Calculated properties

## P4/nmm PaAs₂ (001) with a Fm-3m Al (100) overlayer
r2SCAN+rVV10 results
ideal work of separation: 1.40 J m⁻²
shortest interfacial contact distance: 2.66 Å
ΔΦ (Al relative to PaAs₂): -0.30 eV